1. gaseous SnMe3(CH2Ph), name: (benzyl)trimethyltin: G0W0@ωB97X-D3(BJ)//ωB97X-D3(BJ) (remark: not checked against measurements) binding energy of the occupied level numbered 20 from the HOMO, degenerate sets counted once 22.3 eV, binding energy of the occupied level numbered 21 from the HOMO, degenerate sets counted once 23.3 eV, binding energy of the occupied level numbered 22 from the HOMO, degenerate sets counted once 23.9 eV, binding energy of the occupied level numbered 23 from the HOMO, degenerate sets counted once 26.2 eV
2. gaseous AlCl2(OPh), name: dichloro(phenoxo)aluminium: G0W0@ωB97X-D3(BJ)//ωB97X-D3(BJ) (remark: not checked against measurements) binding energy of the occupied level numbered 20 from the HOMO, degenerate sets counted once 26.4 eV, binding energy of the occupied level numbered 21 from the HOMO, degenerate sets counted once 31.6 eV
3. gaseous SbCl2(NEt2), name: dichloro(diethylamido)antimony: G0W0@ωB97X-D3(BJ)//ωB97X-D3(BJ) (remark: not checked against measurements) binding energy of the occupied level numbered 20 from the HOMO, degenerate sets counted once 24.3 eV, binding energy of the occupied level numbered 21 from the HOMO, degenerate sets counted once 24.6 eV, binding energy of the occupied level numbered 22 from the HOMO, degenerate sets counted once 25.0 eV, binding energy of the occupied level numbered 23 from the HOMO, degenerate sets counted once 28.0 eV